BiAgEu (P6<sub>3</sub>mc); mBEEF; formation energy -0.7 eV/atom
IO2F (Cc); r2SCAN+D3(BJ) (remark: doubtful: it relaxed to a cell whose proportions differ from the given one's by over 8%); formation energy -0.8 eV/atom